DFT results

Q: What does DFT-LDA give for the (100) surface of WNb (Cmmm) (8.0 Å film)?
A: The ⟨d<sub>NN</sub>⟩ is 2.655 Å, the slab thickness d between the centres of the outermost atoms is 6.278 Å and the smallest interatomic separation is 2.600 Å.